[r2SCAN+rVV10] polar orthorhombic Hf₀.₅Zr₀.₅O₂ (space group 29) with cation-site Tb at 12.5% and compensating O vacancies on 3.12% of the O sublattice, zero stress, one Hf₁₄Zr₁₄Tb₄O₆₂ special quasirandom structure (SQS) (remark: not checked against measurements): mean optical dielectric constant = 4.75